First-principles data

## In7P5As2 [R3m], +0.5% biaxial strain in the (0001) plane
GGA-PBE results
energy relative to the unstrained cell: 0.493 meV/atom
mean in-plane stress, positive in tension: 0.590 GPa